| Crystal | Case | Method | Remark | E_c − ε(+2/0) [eV] | E_c − ε(+2/+1) [eV] | E_c − ε(+1/0) [eV] | ε(+2/0) − E_v [eV] | ε(+2/+1) − E_v [eV] | ε(+1/0) − E_v [eV] |
|---|---|---|---|---|---|---|---|---|---|
| self-trapped holes (a peroxide at charge +2) in amorphous InGaZnO4 (cooled at 3 K/ps) | on atoms within a few Å of an O site at the top of the valence band, originally bonded to Ga at 1.86 Å, Zn at 2.01 Å, Ga at 2.08 Å, Zn at 2.16 Å | HSE06 (relaxed in HSE06) | a learned potential made the glass; not checked against measurements, and a related check on crystals missed; one site in one model; includes a lasting rearrangement of the glass | 1.76 | 1.61 | 1.91 | 0.85 | 1.00 | 0.70 |